1. α-cristobalite SiO2(101) with 4.9 single silanols per nm², Ga atom (bonded to 3 F, and to O of the surface) of intact adsorbed GaF3, coverage 0.61 per nm²: r²SCAN+rVV10 length of the shortest gallium–fluorine bond 1.73 Å, largest bonded Ga–F distance 1.76 Å, r(Ga_ads–O_surf) 1.97 Å, height above the topmost non-hydrogen atom of the adsorbate-free surface 1.6 Å